DFT results

Tl₃MnPa₂S₆ (C2/m, No. 12) was studied in r²SCAN+rVV10, where its Vzz(Mn) equals 0.49 ×10²¹ V/m², its EFG asymmetry parameter η at the Mn site equals 0.42, its magnitude of the Mn quadrupole coupling constant equals 3.91 MHz and its highest nuclear quadrupole resonance frequency of manganese equals 1.13 MHz.
RbK₃Mn₂F₁₂ (P4̄m2, No. 115) was studied in r²SCAN+U, where its mn* parallel to the (001) plane equals 4.0 m_0.
Within r2SCAN, BaMg₄Pd₂ (P4₂/mnm, No. 136) is found to have a σ_abs/V for a small spherical nanoparticle in water at λ = 400–700 nm of 24 μm²/μm³ and a σ_abs/V for a small spherical nanoparticle in water at λ = 700–1350 nm of 4.6 μm²/μm³.
Within r²SCAN+rVV10, La₆BiP₂Se₃ (C2/m, No. 12) is found to have an elastic modulus c44 of 72.1 GPa, an elastic modulus c55 of 32.5 GPa, an elastic modulus c66 of 28.1 GPa, an elastic modulus c15 of 20.6 GPa, an elastic modulus c25 of -10.5 GPa and an elastic modulus c35 of -7.3 GPa.
Within HSE06, Gd₃GaS₆ (Cmc2₁, No. 36) is found to have a calculated lowest direct bandgap of 3.08 eV.
Within r²SCAN+U, FeTi₃Sn₂(PO₄)₆ (P1, No. 1) is found to have an avg. Bader vol. (Fe) of 9.8 Å^3, an avg. Bader vol. (Ti) of 6.8 Å^3, an avg. Bader vol. (Sn) of 24.2 Å^3, an avg. Bader vol. (P) of 2.8 Å^3 and an avg. Bader vol. (O) of 15.7 Å^3.
Within r2SCAN, Ba2ScO4 (I4/mmm) is found to have an imaginary part of the dielectric constant due to interband transitions at 3 eV of 0.02 and an imaginary part of the dielectric constant due to interband transitions at 5 eV of 0.16.
Within r2SCAN, AgMnOSe (P4/nmm) (remark: metallic, and in good metals electrons carry most of the heat) is found to have a K/μ of 3.44, a longitudinal speed of sound of 4.27 km s⁻¹, a transverse sound velocity of 1.96 km s⁻¹, an average sound velocity of 2.20 km s⁻¹, a T_Debye of 246 K and a glass limit of κ_lat of 0.64 W/m-K.